A (114) slab of Ni5Zn2Si (nickel zinc silicide) in I4/mmm, no. 139 was studied in RPBE (remark: on (114), next to Ni), where its barrier to splitting adsorbed H2 in RPBE equals 0.10 eV, its transition-state energy for splitting H2 in RPBE equals -0.02 eV and its energy of H2's fragments side by side in RPBE equals -1.22 eV.